Computed values

Formula, Functional, Remark, Frozen-ion A/C of the interface [m²/F], Clamped-ion EOT penalty [Å]
Nb(111) [Im-3m] with an Al2O3(0001) [R-3c] overlayer, r2SCAN+rVV10, an idealized interface; this method failed its lab check, -0.5, -0.2
TiAl(101) [P4/mmm] with a Ga2O3(0001) [R-3c] overlayer, r2SCAN+rVV10, carriers leaked into the film; an idealized interface; this method failed its lab check, -0.6, -0.2
"Pt(111) [Fm-3m] with a ZrO2(111) [Fm-3m] (distorted by relaxation) overlayer, which rearranged", r2SCAN+rVV10, an idealized interface; this method failed its lab check, 0.1, 0.0
FeCo(110) [Pm-3m] with a ZrO2(110) [Fm-3m] (distorted by relaxation) overlayer, r2SCAN+rVV10, an idealized interface; this method failed its lab check, -0.6, -0.2
WN(10-12) [P-6m2] with a SrHfO3(010) [Pnma] overlayer, r2SCAN+rVV10, an idealized interface; this method failed its lab check, -1.5, -0.5
Pt(110) [Fm-3m] with a LaAlO3(110) [Pm-3m] (distorted by relaxation) overlayer, r2SCAN+rVV10, an idealized interface; this method failed its lab check, 0.4, 0.1
ZrN(100) [Fm-3m] with a ZrO2(001) [P42/nmc] overlayer, r2SCAN+rVV10, carriers leaked into the film; an idealized interface; this method failed its lab check, -2.1, -0.7
W(111) [Im-3m] with a Ga2O3(0001) [R-3c] overlayer, r2SCAN+rVV10, an idealized interface; this method failed its lab check, -1.0, -0.3
WC(10-10) [P-6m2] with a BaTiO3(100) [P4mm] (distorted by relaxation) overlayer, r2SCAN+rVV10, an idealized interface; this method failed its lab check, -0.4, -0.1
TiAl(110) [P4/mmm] with a SrF2(110) [Fm-3m] overlayer, r2SCAN+rVV10, an idealized interface; this method failed its lab check, 0.2, 0.1
ML WSe2 with a BaF2(111) [Fm-3m] overlayer, r2SCAN+rVV10, an idealized interface; this method failed its lab check, 9.0, 3.1
Fe(110) [Im-3m] with a BaF2(110) [Fm-3m] overlayer, r2SCAN+rVV10, an idealized interface; this method failed its lab check, 1.1, 0.4
Rh(111) [Fm-3m] with a La2O3(0001) [P-3m1] overlayer, r2SCAN+rVV10, an idealized interface; this method failed its lab check, -0.6, -0.2
"Al(110) [Fm-3m] with a Si3N4(10-10) [P31c] overlayer, which rearranged", r2SCAN+rVV10, an idealized interface; this method failed its lab check, 0.0, 0.0
Fd-3m MgAl2O4(110) on Im-3m Mo(110), r2SCAN+rVV10, an idealized interface; this method failed its lab check, -1.1, -0.4
C2/c Ta2O5(100) on Fm-3m Ir(111), r2SCAN+rVV10, an idealized interface; this method failed its lab check, -0.9, -0.3